## CaMg2CdO4 in Cmmm, +3% (001) biaxial strain, out-of-plane dimension fixed
GGA-PBEsol results
ΔE vs. the undeformed cell: 19.95 meV per atom
avg. in-plane stress (+ = tension): 8.604 GPa

## CsYTlInI6 in R3
r²SCAN results
volume per atom: 50.1 Å³/atom

## LuLiO2 in P63/mmc
r2SCAN+D3(BJ) results
remark: without LO-TO splitting
highest Γ-point phonon frequency: 923 cm-1

## PbFBr in P4/nmm, on the lattice of PbFCl
vdW-DF3-opt1 results
calculated band gap: 2.50 eV

## AgHg2GaSe3S in Cm
HSE results
volume per atom: 26.4 Å³/atom

## Y3SbS2 in Immm
r²SCAN results
density of states N(E) averaged over approximately EF ± 0.2 eV: 0.395 states/eV per atom

## FrK2F3 in P-3m1
DD-RSH-CAM results
calculated band gap: 10.84 eV

## Ru2Al2Ge in P-3m1
MACE-MPA-0 (machine-learned potential) results
remark: without LO-TO splitting
highest Γ-point phonon frequency: 319 cm-1

## Al4NAs2Sb in I-4
PET-MAD-S 1.6 (machine-learned potential) results
elastic modulus C44: 59.80 GPa
Hill-averaged Poisson ratio: 0.269
longitudinal wave speed cL in a polycrystal: 5.909 km/s
polycrystalline transverse sound velocity: 3.321 km/s
Debye temperature from elastic constants: 404.0 K

## CaPt3P in P4mm
OFR2 results
volume per atom: 17.3 Å³/atom

## AgCuHgGeSe4 in I-4
GGA-PBEsol results
remark: without LO-TO splitting
highest Γ-point phonon frequency: 256 cm-1

## LaCuGe3 in I4mm
HSE results
volume per atom: 19.8 Å³/atom

## Ti6PtSn in Pm-3
PET-MAD-S 1.6 (machine-learned potential) results
remark: without LO-TO splitting
highest Γ-point phonon frequency: 283 cm-1

## Hf3Pt2SSe9 in P3m1, +1% uniaxial strain along [1-100], other dimensions held
HSE results
calculated lowest direct bandgap: 1.621 eV

## HfNb2Pt in P42/mmc
PET-OMat-S (machine-learned potential) results
remark: without LO-TO splitting
highest Γ-point phonon frequency: 277 cm-1

## HfZr2S3Se3 in P3m1
GGA-PBEsol results
me*: 0.56 m_e

## ScZrIn in Cmcm
HSE results
remark: doubtful: a missing or small moment may come from starting with too little spin, or none
density of states N(E) averaged over approximately EF ± 0.4 eV: 0.957 states/eV per atom

## AlInN2 in P-4m2, +2% uniaxial strain along [100]
GGA-PBEsol results
remark: doubtful
average high-frequency dielectric constant: 6.459
direction-averaged n(0): 2.541

## CuGaI4 in I-4
HSE results
lowest Γ-point phonon frequency excluding acoustic modes (imaginary reported as negative): 31.05 cm-1

## ScInAl2O6 in P-3m1, at 12 GPa
HSE results
lattice parameter a: 3.184 Å
c: 11.48 Å
crystallographic density Dx: 5.106 g/cm^3
mean nearest-neighbour (NN) spacing: 1.888 Å
d_min(Al–first shell): 1.824 Å
first-shell Al bond distance (max.): 1.846 Å

## Lu6WS12 in R-3
SevenNet-0 (machine-learned potential) results
volume per atom: 22.3 Å³/atom

## Ag2AsS3 in Imm2
HSE results
remark: doubtful: it relaxed to a cell whose proportions differ from the given one's by over 8%
density of states N(E) averaged over approximately EF ± 0.2 eV: 0.073 states/eV per atom

## Cd2Zn in C2/m
optB86b-vdW results
remark: doubtful
⟨vF⟩: 12.99 10⁵ m/s

## KBiTe2 in R3m, at 3 GPa
DD-RSH-CAM results
calculated lowest direct bandgap: 2.125 eV

## VAu7 in Fm-3m, on the lattice of VRh7
PBEsol+DMFT results
highest long-lived on-site d-electron moment in the paramagnetic (PM) phase: 3.112 μ_B
instantaneous d-shell moment (maximum over sites): 3.350 μ_B

## spinel ZnGa2O4 in Fd-3m
r2SCAN+D3(BJ) results
volume per atom: 10.2 Å³/atom

## Be2HgZnSe4 in Cm
GGA-PBEsol results
me*: 0.12 m_e

## RuTiAl in I4mm
HSE results
density of states N(E) averaged over approximately EF ± 0.2 eV: 0.174 states/eV per atom
spin polarization near the Fermi level: 94.73 %
maximum local spin moment: 0.699 μ_B

## In2SnS5 in P1, keeping the In2SnSe5 lattice
GGA-PBEsol results
lowest Γ-point phonon frequency excluding acoustic modes (imaginary reported as negative): 40.40 cm-1

## CuPbBi in F-43m
PET-OMat-S (machine-learned potential) results
lowest Γ-point phonon frequency excluding acoustic modes (imaginary reported as negative): 62.47 cm-1

## CsRbNa2S2 in P4mm
GGA-PBEsol results
E_f: -1.10 eV atom⁻¹

## Si7C in P-4m2, at 5 GPa
Tersoff (force field) results
volume per atom: 16.4 Å³/atom